DFT results

Al7As2Sb5 (R3m), +2% uniaxial strain along [11-20] / SCAN / calculated VBM–CBM gap 0.55 eV
tantalum niobium nitride (Ta5NbN6) (P-6) / r2SCAN+SOC / average volume per atom 11.4 Å3/atom
Cd4SSeTe2 (R3m) / PET-OMat-S (machine-learned potential) / elastic stiffness coefficient c44 12.58 GPa / Voigt-Reuss-Hill Poisson ratio ν_VRH 0.337 / polycrystalline longitudinal sound velocity 3.362 km s⁻¹ / S-wave velocity of the polycrystalline material 1.666 km s⁻¹ / elastic Debye temperature θD 175.3 K
Ga2AlP2As (I-4m2) / GFN1-xTB (tight binding) / B0 65 GPa
AlTe (R-3m) / PET-OMat-S+D3(BJ) (machine-learned potential) / κl,avg (300 K) 6.313 W/m-K / phonon thermal conductivity κph in the plane normal to c at 300 K 9.062 W/m-K / lattice thermal conductivity in the c direction at 300 K 0.815 W/m-K / isotropic average of the lattice thermal conductivity tensor at 300 K in the absence of isotopic disorder 6.557 W/m-K
YNaSTe (R3m), on the lattice of YInSTe / rMGGAC / calculated VBM–CBM gap 2.09 eV
titanium vanadium silicide (Ti2VSi2) (P4/mbm) / MACE-MPA-0 (machine-learned potential) / average volume per atom 14.6 Å3/atom
intermetallic Cu2Ti (Cmcm) / DFT-r2SCAN / density of electronic states g(E) within roughly 0.2 eV on either side of the Fermi level 0.512 states/eV per atom